Computed values

C<sub>7</sub>H<sub>4</sub>CoO<sub>2</sub>S [C2/c, no. 15] by r²SCAN+rVV10 → effective hole mass for density of states calculations 6.9 m_0, VB effective density of states at 300 K 4.5e+20 cm⁻³, VB1–VB2 splitting in the spin channel of the VBM 0.02 eV
Nb<sub>2</sub>Rb<sub>3</sub>Br<sub>9</sub> [P6<sub>3</sub>/mmc, no. 194] by r²SCAN+rVV10 → mean Nb spin moment together with the spin it induces in its surroundings 1 μ_B